DFT results

Within r2SCAN+rVV10, Si at the Se position in cristobalite-like germanium diselenide [I-42d] is found to have a Si local moment for q = -1 (PAW sphere) of 0.02 Bohr magnetons.
Within r²SCAN, Si on N's site in YAl3N4 [Cm] (an ordered alloy, on the 2a site with 4 Al neighbours at a mean 2.02 Å) (remark: a lower state may be missing; this charge state isn't settled) is found to have a Si local moment for q = +4 (PAW sphere) of 0.06 Bohr magnetons, a Si local moment for q = +2 (PAW sphere) of 0.16 Bohr magnetons and a Si local moment for q = 0 (PAW sphere) of 0.20 Bohr magnetons.
Si on O's site in Cu2O [Pn-3m] was studied in r²SCAN, where its Si local moment for q = -1 (PAW sphere) equals 0.06 Bohr magnetons.
Within r²SCAN, Si at the Ti position in anatase titanium dioxide (remark: this charge state isn't settled) is found to have a Si local moment for q = +3 (PAW sphere) of -0.01 Bohr magnetons.